IrAlFeO6 in P-31c; HSE06 hybrid DFT; calculated min. direct gap 1.28 eV